Simulation summary

HSE run on BaSbO(BO3) (space group Pnma), tin substituting for antimony finished: (+/-) thermodynamic transition level above the valence band edge = 1.74 eV, (+/-) thermodynamic transition level below the conduction band edge = 3.10 eV
r²SCAN with HSE06 band edges run on Ag2CdO4 (space group I4_1/a), vacant silver site finished: (3+/2+) thermodynamic transition level above the valence band edge = 0.50 eV, (3+/2+) thermodynamic transition level below the conduction band edge = 1.65 eV, (2+/+) thermodynamic transition level above the valence band edge = 1.39 eV, (2+/+) thermodynamic transition level below the conduction band edge = 0.76 eV, (+/0) thermodynamic transition level above the valence band edge = 1.51 eV, (+/0) thermodynamic transition level below the conduction band edge = 0.64 eV